Computed values

rev-vdW-DF2 on r2SCAN+rVV10 geometries run on amorphous CaMgSi2O6 network, one triplet O2 molecule, most favorable site in one cell, center to nearest glass atom 1.71 Å before insertion, shortest contact after insertion 2.46 Å for O–Ca (remark: not checked against measurements; a learned potential made the glass; bonds of the glass change; the search can miss sites where the gas takes an electron or reacts) finished: insertion energy (from the gas phase, negative when bound) = 0.46 eV
r2SCAN+rVV10 run on single Ni adatom on Si(100)-(2×1):H (1 H per Si dimer atom) (remark: the saddle lies beneath the surface) finished: adatom–Si bond length (shortest) at the lowest-barrier diffusion transition state = 2.15 Å, height above the topmost atom of the clean surface at the saddle point of the lowest-barrier hop = -2.17 Å, Bader charge at the saddle point for the most favorable hop = -0.82 e
r2SCAN on HSE06 geometries run on monoclinic ZrO2 (P21/c), Y on Zr's site next to interstitial H, charge +1, spin 1/2, about C1 symmetry, nucleus: O with 2 Zr at 2.03 to 2.10 Å and 1 Y at 2.16 Å, 2.74 Å from the atom with the most spin (remark: a lower, rearranged state exists) finished: ∫(ρ↑ − ρ↓) dV over the atom's Voronoi cell = 0.016 electrons
G0W0@ωB97X-D3(BJ)//ωB97X-D3(BJ) run on gaseous InCl2(hfac), name: dichloro(hexafluoroacetylacetonato)indium (remark: not checked against measurements) finished: IE of occupied level 2, numbered from the top with degenerate levels merged = 11.9 eV, IE of occupied level 3, numbered from the top with degenerate levels merged = 11.9 eV, IE of occupied level 4, numbered from the top with degenerate levels merged = 12.0 eV, IE of occupied level 5, numbered from the top with degenerate levels merged = 12.3 eV, IE of occupied level 6, numbered from the top with degenerate levels merged = 13.0 eV, IE of occupied level 7, numbered from the top with degenerate levels merged = 13.2 eV
r²SCAN run on additional vanadium atom in the amorphous Ta50Si20N30 matrix, geometry-optimized from the largest cavities, site average (remark: a learned potential made the glass) finished: electrons lost by V at the lowest-barrier hop's transition state (Bader analysis) = 0.83 e, Bader volume of V at the saddle point of the lowest-barrier hop = 11.2 Å³, local moment on the V atom at the top of the lowest migration barrier = 0.5 Bohr magnetons, closest-atom distance from V at the transition state of the lowest-barrier diffusion hop = 2.10 Å
rev-vdW-DF2 run on Ir(CF3C(O)CC(CF3)O) on the Ir(100) surface finished: net Bader charge of the adsorbate = -0.87 e, ΔΦ_ads at an area of 1.86 nm² per adsorbate = 0.05 eV, highest unscaled harmonic adsorbate frequency ω_max = 1385 cm-1
detailed balance with unit sticking on r2SCAN+rVV10//rev-vdW-DF2 run on Al(N(CH3)2)Cl2 adsorbed on Al/Ru-terminated RuAl(110) (remark: the same calculation in rev-vdW-DF2 missed its lab check on binding energies; the slab's lower magnetic state isn't used) finished: log₁₀ of the desorption rate coefficient in s⁻¹ at 200 °C = -13.8, log₁₀ of the desorption rate coefficient in s⁻¹ at 300 °C = -8.2, log₁₀ of the desorption rate coefficient in s⁻¹ at 400 °C = -4.3
r2SCAN-D4 on a saddle from the learned potential OrbMol-v2 run on gas-phase protolysis MoHCp(CO)3 + HI → MoCpI(CO)3 + H2 (remark: not checked against measurements; DFT didn't confirm this saddle) finished: electronic energy of the singlet transition state relative to the separated reactants = 118.2 kJ mol⁻¹
HSE06 run on interstitial O near the interface of amorphous Al2O3 on amorphous SiO2, 0.9 Å into the amorphous Al2O3 from interface 2, bonded to 4 Al at charge +2, bonded to 4 Al at charge -2 (remark: one site in one model; the defect moves or rebonds away from this site; this method missed its lab check) finished: isotropic hyperfine coupling constant A_iso of the 17O nucleus with the most spin density, charge state +1 = -55.5 MHz
HSE06-D3(BJ)//r2SCAN+rVV10 run on α-cristobalite SiO2(101) surface with 4.9 single silanol groups/nm², reaction O-Mg(C5H5)* + H2 → O-MgH* + CpH (co-reactant's ligand exchange; following O-H* + MgCp2 → O-Mg(C5H5)* + CpH; the grafted Mg is bonded to one O and one OH of the surface), cell area 1.63 nm² finished: lowest unoccupied energy level of the product slab with respect to vacuum, without any gaseous by-product = -1.48 eV
B2GP-PLYP-D3(BJ)//ωB97X-D3(BJ) run on gaseous Te(NEtMe)2, name: bis(ethylmethylamido)tellurium (remark: not checked against measurements) finished: vertical ionization energy = 7.71 eV, EA (adiabatic) = 0.46 eV, anion VDE = 1.58 eV
transition-state theory on r2SCAN+rVV10 with PBEsol's prefactor run on single Ti adatom at a densely packed step edge of V(110) (remark: this method missed its lab check on barriers; the program warned about an electronic state; only a scale, as the barrier is under 3 kT) finished: terrace diffusion hop rate per path at 25 °C = 3.7e+11 s⁻¹, terrace diffusion hop rate per path at 100 °C = 5.8e+11 s⁻¹, terrace diffusion hop rate per path at 250 °C = 9.9e+11 s⁻¹, terrace diffusion hop rate per path at 400 °C = 1.3e+12 s⁻¹
ωB97M-V//ωB97X-D3(BJ) run on bimolecular oxidative-addition reaction between RhCl(CO)(g) and PH3(g) producing RhH(PH2)Cl(CO)(g) (remark: this method missed its lab check on activation energies) finished: transition-state enthalpy relative to the separated reactants at 298 K for the triplet pathway = 14.7 kJ mol⁻¹
HSE06 run on Al on Ga's site near the interface of amorphous Al2O3 on amorphous InGaZnO4, 0.3 Å into the amorphous InGaZnO4 from interface 2, at a site bonded to 5 O (remark: one site in one model; a metastable level; the glass itself may hold the carrier; involves a charge at which the stack's own anions bond to each other; not converged with the cell's size; this method missed its lab check; includes rebonding) finished: ΔQ (+2/+1) = 20.2 amu^½ Å
RPBE//rev-vdW-DF2 run on Co(CO)4 adsorbate on the CoAl(110) slab with mixed Al–Co termination and a pre-existing adlayer of 3.3 C2H5 units per nm², supercell area of 0.91 nm² (remark: the same calculation in rev-vdW-DF2 missed its lab check on clean surfaces; it may split as it lands) finished: adsorption energy ΔE_ads (exothermic negative) = -2.10 eV
HSE06 run on ScAl7N8 (No. 8), substitutional cerium on the aluminum site, chemically ordered alloy, 2a site, 4 N neighbors, mean bond length 1.91 Å (remark: less sure for a partly filled d or f shell; the host's gap may be too narrow; not checked against measurements) finished: (0/+) donor level above the valence band = 2.49 eV, (0/+) donor level below the conduction band = 2.85 eV, (-/0) acceptor level above the valence band = 5.06 eV, (-/0) acceptor level below the conduction band = 0.29 eV
G0W0@ωB97X-D3(BJ)//ωB97X-D3(BJ) run on gaseous (CH2SiCl2)2, name: 1,1,3,3-tetrachloro-1,3-disilacyclobutane finished: IE of occupied level 7, numbered from the top with degenerate levels merged = 13.3 eV, IE of occupied level 8, numbered from the top with degenerate levels merged = 13.7 eV, IE of occupied level 9, numbered from the top with degenerate levels merged = 13.7 eV, IE of occupied level 10, numbered from the top with degenerate levels merged = 14.3 eV, IE of occupied level 11, numbered from the top with degenerate levels merged = 14.9 eV, IE of occupied level 12, numbered from the top with degenerate levels merged = 15.3 eV
ωB97M-V//ωB97X-D3(BJ) run on the gas-phase dissociation TeCl(OtBu)⁻ → Te(OtBu) + Cl⁻ (remark: not checked against measurements) finished: ΔE of dissociation at 0 K = 1.08 eV
TASK on r2SCAN geometries run on C2/m β-Ga2O3 with 2.5% Ta substitution on the Ga sublattice (9.5×10²⁰ dopants/cm³), periodically repeated neutral dopants, site with 6 O neighbors and point symmetry m, r2SCAN lattice constants of the pristine host, no SOC (remark: not checked against measurements) finished: penetration of the Fermi level into the conduction band of the impurity-free host with as many electrons in a uniform positive background = 0.976 eV
GGA-PBEsol run on β-Si3N4(0001) (NH2: 6.0 nm⁻², NH: 6.0 nm⁻²), band of the Si-N stretch of NH2 bonded to Si (one mode per cell) at the reacting site before the step N-MoCl4* + NH3 → N-MoCl3(NH2)* + HCl (earlier: MoCl5 binds at N-H and loses Cl as HCl; one surface proton had also moved), 1.5 nm² surface cell finished: average bond length for the stretching mode = 1.703 Å
harmonic transition-state theory on RPBE//rev-vdW-DF2 run on the reaction AlH(CH3)Cl* → AlHCl* + CH3* on Al-terminated NiAl(100) finished: log10 of the forward rate coefficient in s⁻¹ at 200 °C = 7.6, log10 of the forward rate coefficient in s⁻¹ at 300 °C = 8.4, log10 of the forward rate coefficient in s⁻¹ at 400 °C = 9.0, log10 of the reverse rate coefficient in s⁻¹ per surface site at 300 °C, for unit coverages of the reacting species = 5.2, log10 of the reactive sticking coefficient at 300 °C = 0.0
LAK with a full core hole on r2SCAN geometries run on amorphous mixed oxide of indium, gallium and zinc in the atomic proportions 4:1:1, O atom (of a hydroxyl; neighbours Ga at 1.98 Å (which has 4 O), Zn at 2.05 Å (4 O), In at 2.23 Å (6 O); H at 1.023 Å; 1.02 Å from the defect) at interstitial H (charge +1; as a hydroxyl; nearest metals Zn at 2.4 Å, Ga at 2.5 Å, In at 2.6 Å, In at 2.8 Å and In at 2.9 Å), convolved with a 1 eV broadening function, energies calibrated on the observed peak of ZnO (remark: such values missed their lab check; a learned potential made the glass) finished: photon energy at which the O K-edge absorption cross section first reaches 0.25 Mb = 533.90 eV, intensity-weighted mean energy of the O K-edge absorption (528–548 eV) = 539.64 eV, O K-edge XAS peak position (1st of 3 peaks) = 536.0 eV, energy of the 2nd of 3 peaks in the O K-edge XANES = 537.9 eV, E_peak (O K-edge absorption, peak 3 of 3) = 539.6 eV
PBEsol at r2SCAN's lattice run on CaF2 (Fm-3m), La on Ca's site next to O on F's site, charge 0, C3v symmetry, local vibrational mode: the only one, mainly a stretch of La-O finished: harmonic wavenumber = 536 cm-1
r2SCAN on HSE06 geometries run on MgO (Fm-3m), F on O's site next to Ga on Mg's site, charge +1, spin 1/2, about C4v symmetry, nucleus: O with 6 Mg at 2.07 to 2.11 Å, 4.66 Å from the atom with the most spin, mean of 4 alike (remark: this charge is never the stable one) finished: ¹⁷O NQCC = 0.12 MHz, ∫(ρ↑ − ρ↓) dV over the atom's Voronoi cell = 0.003 electrons